* reaction SiFI2* → SiI2* + F* on Si-terminated ZrSi2(021) (axes c < a < b): harmonic transition-state theory on r2SCAN+rVV10//rev-vdW-DF2 (remark: the same calculation in rev-vdW-DF2 missed its lab check on barriers) log10 of the forward rate constant in s⁻¹ at 200 °C 2.7, log10 of the forward rate constant in s⁻¹ at 300 °C 4.4, log10 of the forward rate constant in s⁻¹ at 400 °C 5.6, log10 of the reverse reaction rate per site in s⁻¹ at unit coverages and 300 °C 2.1
* BN [F-43m], C on B's site next to S on N's site, charge +1, spin 1/2, about C3v symmetry, nucleus: B with 4 N at 1.55 to 1.61 Å, 2.6 Å from the atom with the most spin, mean of 6 alike: r2SCAN on HSE06 geometries (remark: in a test radical the isotropic part was over 25% off the all-electron value) ¹¹B Fermi contact term A_iso 4.52 MHz, A_dip(¹¹B) (A∥ = A_iso + 2A_dip) 1.11 MHz